Computed values

With HSE06, we obtain for LiCe2Ag3S6 [C2/m] a calculated energy band gap of 1.3 eV. Calculations on NdRhIn [P-62m, #189] with r2SCAN yield a K_0 of 98 GPa.